r²SCAN+rVV10 gives the band of the Zn-C stretch of CH2 bonded to C and Zn (mixed with the Ga-O stretch of O bonded to Ga, In and Zn; one mode per cell) at the reacting site after the step O-H* + ZnEt2 → O-ZnEt* + C2H6 on amorphous InGaZnO4 with a surface OH density of 6.9 nm⁻² (cell area 1.2 nm²) (remark: such values missed their lab check in r2SCAN+rVV10; one small patch, and a learned potential made the glass; noisy force constants; the product may have lower forms) a harmonic wavenumber of 547 cm-1. PBE0-D3(BJ)/SMD//B3LYP-D4 predicts that Ge-O bond breaking by H3PO4(aq) in GeO2 modeled as a Ge(OH)3-OGe(OH)3 cluster (no further explicit solvent waters, etchant at 1 M, associative pathway) (remark: this method missed its lab check) has a Gibbs energy barrier at 25 °C (largest rise from the reactants or any minimum reached first) of 41.6 kJ/mol and a log10 of the Eyring rate per bond in s⁻¹ (25 °C, 1 mol/L of etchant) of 5.5. RPBE//r²SCAN+rVV10 predicts that the reaction AlMe3 → AlMe2* + Me* (dissociative adsorption) on uncovered Ti(0001) surface (1.19 nm² surface cell) (remark: not checked against measurements; its electronic state is in doubt; r2SCAN+rVV10's magnetism here may be an artefact) has an adsorption energy before reaction (negative if bound) of -1.02 eV and a reaction energy (from the separated reactants to the product, at the best site found) of -1.71 eV. PBEsol gives Ge-doped wurtzite Zn0.67Mg0.33O with Ge on 4.17% of cation sites and charge-compensating vacancies on 4.17% of cation sites (unstressed, disorder represented by a single Zn28Mg16Ge2O48 quasirandom cell) (remark: not checked against measurements) a lattice constant a of 3.254 Å and a lattice constant c of 5.150 Å. optB88-vdW//rev-vdW-DF2 gives Zr(cyclo[CCHCHCHCH])CpCl2 adsorbed on Al-terminated D023-ZrAl3(110) (remark: the same calculation in rev-vdW-DF2 missed its lab check) a formation energy (against Zr(s), CH4(g), HCl(g) and H2(g)) of 5.23 eV. LAK on r²SCAN geometries predicts that an O atom (bonded to 2 In and 1 Zn at 2.00 to 2.12 Å) in amorphous indium gallium zinc oxide with an atomic ratio of In:Ga:Zn = 3:1:1 (quenched structure 7, no defects) (remark: such values missed their lab check; a learned potential made the glass) has a quadrupole coupling C_Q of ¹⁷O of 5.04 MHz. r2SCAN predicts that Ag diffusion by exchange with a vacancy in Mo3Si (Pm-3n, No. 223) (Mo-site substitutional–vacancy pair, vacancy also on the Mo site) (remark: not checked against measurements; an upper bound; activation energies built on it missed their lab check) has a migration barrier (along [010]) of 3.39 eV, a upper bound on the migration barrier (in all three dimensions) of 3.68 eV and a top of the highest hop in which the guest moves (above the lowest guest-vacancy pair) of 1.85 eV. ωB97M-V//r²SCAN+rVV10 predicts that the reaction H2(g) + C2H5* → H* + C2H6(g) (exchange with a surface group; the molecule's H atom bonds to the surface group's C atom, and the rest of the molecule stays on the surface) at a surface Al atom on otherwise bare AlN(10-10) (neighbouring N atom carrying H, lateral cell area 1.23 nm²) (remark: not checked against measurements) has an adsorption energy before reaction (negative if bound) of -0.28 eV, a reaction energy (from the separated reactants to the separated products) of -0.08 eV, a reaction energy (from the separated reactants to the adsorbed products, before desorption) of -0.60 eV and a desorption energy of the gaseous product of 0.52 eV. optB88-vdW on rev-vdW-DF2 geometries gives an ordered monolayer of the alkyne C6H10 (R-C≡CH → RCC* + ½ H2, R = butyl) on adsorbate-free NiAl(110) (areal density 3.46 nm⁻², 2-molecule supercell) (remark: this kind of calculation missed its lab check; such changes were mostly too negative; noisy by about 0.05 eV) a change in work function on coating of -1.38 eV. r²SCAN+rVV10 gives the reaction Al-O + H2O → Al-OH + H-O of one molecule with one Al-O bond in amorphous LaAlO3 (at one 1.76 Å bond picked for a low transition state and for a low product, with the attacked Al bonded to 4 O, and the leaving O to 2 Al and 1 La at angles of 95° and 121° to the bond, in the product) (remark: a learned potential made the glass; other bonds change too; the attacked bond doesn't fully break) a Bader charge of the attacked Al of 2.50 e, a Bader charge of the leaving O of -1.56 e, a Bader charge of the molecule's O of -1.45 e and a Bader charge of the transferred H of 0.67 e. HSE06-D3//r²SCAN+rVV10 predicts that HCOOH/monolayer WS2, freestanding (molecular adsorption, coverage 0.72 nm⁻²) (remark: not checked against measurements) has an adsorption energy (negative if bound) of -0.30 eV. ωB97X-D3(BJ) gives the gas-phase reaction Hf(CH3)2Cp2 + SiCl(OSiH3)3 → Hf(CH3)Cp2Cl + Si(CH3)(OSiH3)3 (second reactant: a molecular model of a chloride; surface modeled: silica) a reaction entropy at 298 K and 1 bar of -15.2 J/(mol K). RPBE on r²SCAN geometries gives Na diffusion by exchange with a vacancy in Ti2N (P42/mnm, No. 136) (Ti-site species + V_Ti pair, chemical-potential range cut off by elemental precipitation or spontaneous vacancies, stability against other compounds not imposed) (remark: the same calculation in r2SCAN missed its lab check; diffusion in real samples may be far faster) an activation energy of diffusion with equilibrium vacancies (Ti-rich) of 5.37 eV and an activation energy of diffusion with equilibrium vacancies (N-rich) of 3.60 eV. RPBE//rev-vdW-DF2 gives surface-bound CO on the (100) facet of iridium (surface cell area 1.19 nm²) a mean adsorption energy per adsorbate (negative if bound) (0.8 per nm²) of -1.87 eV, a mean adsorption energy per adsorbate (negative if bound) (3.4 per nm²) of -1.91 eV, a mean adsorption energy per adsorbate (negative if bound) (6.7 per nm²) of -1.92 eV, a mean adsorption energy per adsorbate (negative if bound) (8.4 per nm²) of -1.75 eV, a mean adsorption energy per adsorbate (negative if bound) (10.1 per nm²) of -1.64 eV and a mean adsorption energy per adsorbate (negative if bound) (11.8 per nm²) of -1.46 eV. rev-vdW-DF2 gives substitutional Rh on one Al site 1.1 Å below the Al-terminated Al3Ti(110) surface (remark: this method missed its lab check on pure metals) a substitution energy (Rh taken from solid Rh, Al returned to solid Al) of -0.34 eV and a segregation energy (from the like site 4.0 Å deep, negative if this site is favored) of -0.76 eV. r²SCAN+rVV10 gives the etch step (*N)2(*NH)SiCl + HF(g) + H2O(g) → (*N)2(*NH)SiF + HCl(g) + H2O(g) (HF replacing Cl, with H2O as the proton's relay) on β-Si3N4(0001) with a mixed termination of 6.0 NH and 6.0 Cl per nm² (1.50 nm² surface cell) a length of the new Si-F bond in the product of 1.60 Å. ωB97M-V/SMD//B3LYP-D4 gives Si–N bond cleavage by F⁻ in the silicon nitride cluster model SiF3-N(SiH3)2 in aqueous solution (explicit solvation by 6 further H2O, 1 mol dm⁻³ etchant, by an associative mechanism) (remark: this method missed its lab check; ωB97M-V's Si-N barriers are far below those from measured etch rates) a Gibbs energy barrier at 25 °C (largest rise from the reactants or any minimum reached first) of 49.0 kJ/mol and a log10 of the Eyring rate per bond in s⁻¹ (25 °C, 1 mol/L of etchant) of 4.2. HSE06 on r²SCAN geometries predicts that a Zn atom (bonded to 4 O; 2.49 Å from the defect) at an O vacancy (charge +2; the missing O was bonded to 2 Ga and 1 Zn; nearest metals Ga at 1.7 Å, Ga at 2.3 Å, Zn at 2.5 Å, Ga at 3.4 Å and Zn at 3.7 Å) in amorphous indium gallium zinc oxide with an atomic ratio of In:Ga:Zn = 2:3:1 (remark: such values missed their lab check; a learned potential made the glass; includes a lasting rearrangement of the glass) has a quadrupole coupling C_Q of ⁶⁷Zn of -22.9 MHz. RPBE on rescaled r²SCAN geometries predicts that S at a vacancy trap on the Ni sublattice of Ni3Si (Pm-3m, No. 221) (11 Ni and 1 Si neighbouring S, after migration of one Si from its own sublattice to that of Ni, energy to create the vacancy included, S supplied by S2 gas, Ni removed to a pure Ni reservoir) (remark: not checked against measurements) has a solution energy (without zero-point energy) of 1.78 eV and a solution energy (with zero-point energy from r2SCAN) of 1.80 eV. r²SCAN on HSE06 geometries gives a C–O defect pair (CB–ON) in c-BN (charge -1, spin 1/2, about Cs symmetry, nucleus: B with 4 N at 1.52 to 1.59 Å, 2.11 Å from the atom with the most spin, mean of 2 alike) a quadrupole coupling eQVzz/h of ¹¹B of 0.33 MHz and a net spin on the atom (in its Voronoi cell) of 0.013 electrons. ωB97M-V//ωB97X-D3(BJ) predicts that the ligand-exchange pathway from Co(CH2CHCH2)(CO)3 + TiCl4 to CoCl(CO)3 + Ti(CH2CHCH2)Cl3 in the gas phase (remark: not checked against measurements) has a transition-state enthalpy at 298 K (relative to the separated reactants, singlet path, step 1 of 2) of 81.6 kJ/mol. r²SCAN with a full core hole predicts that an O atom (neighbours Zn at 1.98 Å (which has 4 O), In at 2.10 Å (6 O), Zn at 2.11 Å (5 O), In at 2.15 Å (7 O)) in amorphous In-Zn oxide (In:Zn = 2:1) (defect-free, quenched sample 4, 1 eV broadening, energy scale calibrated to ZnO's measured peak) (remark: not checked against measurements; a learned potential made the glass) has a peak cross-section of the O K-edge absorption (1st of 3 peaks) of 1.13 Mb, a peak cross-section of the O K-edge absorption (2nd of 3 peaks) of 0.79 Mb and a peak cross-section of the O K-edge absorption (3rd of 3 peaks) of 0.50 Mb. rev-vdW-DF2 gives subsurface interstitial N under the Ni/Si-terminated NiSi(010) surface (axes b < a < c, the most weakly bound atom of an adsorbed layer of 5.2 N atoms/nm² (3 per cell), with the others left on the surface, most stable site up to 2.15 Å deep) a largest displacement of a host atom (in the cell, from all its N atoms together) of 0.85 Å and a strain energy of the host lattice (in the cell, from all its N atoms together) of 1.94 eV. PBEsol on r²SCAN geometries predicts that a Na atom occupying a Si lattice site (NaSi) in ZrSi2 (Cmcm, No. 63) (most stable of the symmetry-inequivalent sites) (remark: not checked against measurements) has a solution energy (against bulk Na and bulk Si) of 2.09 eV.